Simulation summary

formula & space group & method & remark & average distance from Fe to its 8 nearest neighbors [Å] & average distance from Mo to its 8 nearest neighbors [Å] \\
\hline
FeMo$_{2}$Ni$_{2}$ & C2/m, no. 12 & PBE & not the ground state & 2.557 & 2.611 \\